Computed values

According to PET-OMAD-S (machine-learned potential), N2TaV (P-6m2) has a volume of 9.6 Å³/atom.

According to r2SCAN meta-GGA, F4KNaNi (Fmm2) has a volume of 13.8 Å³/atom.